DFT results

[r2SCAN+rVV10] KNa₂GaI₄ in P2/m, #10: me* (DOS) = 0.71 m₀, Nc at 300 K = 1.5e+19 per cm³, energy distance from the lowest conduction band to the next = 0.64 eV, effective mass (holes) = 1.5 m₀, hole density-of-states effective mass = 4.0 m₀, effective density of states in the valence band at 300 K = 2e+20 per cm³
[r2SCAN meta-GGA] LiCa₂NSe in P4/mmm, #123: me* (DOS) = 0.39 m₀, Nc at 300 K = 6.2e+18 per cm³, energy distance from the lowest conduction band to the next = 1.06 eV, effective mass (holes) = 0.74 m₀, hole density-of-states effective mass = 1.8 m₀, effective density of states in the valence band at 300 K = 6e+19 per cm³
[r2SCAN+rVV10] C₁₆H₁₄CaO₈ in C2/c, #15: me* (DOS) = 6.9 m₀, Nc at 300 K = 4.6e+20 per cm³, energy distance from the lowest conduction band to the next = 0.00 eV, effective mass (holes) = 13 m₀, hole density-of-states effective mass = 11 m₀, effective density of states in the valence band at 300 K = 9e+20 per cm³
[r2SCAN meta-GGA] PuBO3 in P21/m: me* (DOS) = 3.7 m₀, Nc at 300 K = 1.8e+20 per cm³, CB1–CB2 separation within the CBM spin channel = 0.27 eV, opposite-spin CB edge relative to the overall CB minimum = 1.36 eV, effective mass (holes) = 20 m₀, hole density-of-states effective mass = 18 m₀
[r2SCAN+U] Sr₂ScWO₆ in P-1, #2: me* (DOS) = 1.9 m₀, Nc at 300 K = 6.5e+19 per cm³, CB1–CB2 separation within the CBM spin channel = 0.08 eV, effective mass (holes) = 5.5 m₀, hole density-of-states effective mass = 11 m₀, effective density of states in the valence band at 300 K = 9.2e+20 per cm³
[r2SCAN+U] Li₂YUF₈ in I-4, #82: me* (DOS) = 3.2 m₀, Nc at 300 K = 1.4e+20 per cm³, CB1–CB2 separation within the CBM spin channel = 0.00 eV, opposite-spin CB edge relative to the overall CB minimum = 0.17 eV, hole density-of-states effective mass = 45 m₀, effective density of states in the valence band at 300 K = 7.5e+21 per cm³
[r2SCAN+rVV10] C₆H₁₆Cl₂GeN₈ in C2/c, #15: me* (DOS) = 5.1 m₀, Nc at 300 K = 2.9e+20 per cm³, energy distance from the lowest conduction band to the next = 0.00 eV, effective mass (holes) = 25 m₀, hole density-of-states effective mass = 16 m₀, effective density of states in the valence band at 300 K = 1.5e+21 per cm³
[r2SCAN meta-GGA] Cu2MnSnTe2S2 in C2: me* (DOS) = 0.17 m₀, Nc at 300 K = 1.8e+18 per cm³, CB1–CB2 separation within the CBM spin channel = 0.92 eV, effective mass (holes) = 0.80 m₀, hole density-of-states effective mass = 1.2 m₀, effective density of states in the valence band at 300 K = 3.2e+19 per cm³